When MeSO3H adsorbed on bare W(110) (coverage 0.88 per nm², intact) is calculated with rev-vdW-DF2 (remark: at best metastable, as a reacted form is lower in r2SCAN+rVV10), the shortest adsorbate–surface O–W distance is 2.17 Å.
We ran r2SCAN+rVV10 on butanal adsorbed on bare monoclinic WO3(001) (intact molecule, surface coverage 0.92 nm^-2) and found that its shortest adsorbate–surface O–W distance is 2.26 Å, its largest change in d(C–C) from the free to the adsorbed molecule is -0.023 Å, its largest Δr(C–O) upon adsorption is 0.022 Å and its largest Δr(C–H) upon adsorption is -0.014 Å.
We ran rev-vdW-DF2 on atomic O adsorbed on bare WC(0001), ending in W (coverage 1.14 per nm²) and found that its shortest adsorbate–surface O–W distance is 2.06 Å.